Crystal  Space group  System  measured  Theory  Result
HgGaSbS  R3m  -  -  HSE06  calculated smallest direct gap 0.266 eV
Ga5As2P3  I-4m2  -  GaP0.6As0.4 (alloy, F-43m): smallest direct gap = 2.16 eV (polycrystal, 1e+17 carriers per cm³, 300 K, electroreflectance)  PBEsol  calculated smallest direct gap 1.182 eV
SiSe2  P-3m1  -  -  evGW0@r2SCAN  calculated smallest direct gap 2.069 eV
Cs5AuO2Te  P4/mmm  -  -  LAK  calculated smallest direct gap 1.066 eV
Cd5S4Se  R3m  +1% biaxial strain in the (0001) plane  -  LAK  calculated smallest direct gap 1.496 eV
AlBiSe  Pnma  on the lattice of AlBiTe  -  evGW0@PBEsol  calculated smallest direct gap 1.790 eV; median energy of the optical transitions 4.363 eV
C14H4Te12  P-1  -  -  r2SCAN+D3(BJ)  calculated smallest direct gap 0.569 eV
CdInGaGeN4  I-4  -  -  r²SCAN  calculated smallest direct gap 0.940 eV
BaZnO2  P3121  -2.4% biaxial strain in the (10-10) plane  -  DSH  calculated smallest direct gap 5.252 eV
FeNb2S6  Cm  -0.8% uniaxial strain along [010]  -  HSE06+D3  calculated smallest direct gap 1.878 eV; energy relative to the unstrained cell 0.598 meV/atom; uniaxial stress, positive in tension -1.188 GPa
Al2SeSCl2  Pm  -  -  QSGW  calculated smallest direct gap 6.255 eV; median energy of the optical transitions 10.35 eV
Sc2NbSbO8  Cmmm  on the lattice of Sc2BiSbO8  -  DD-r2SCANH  calculated smallest direct gap 3.368 eV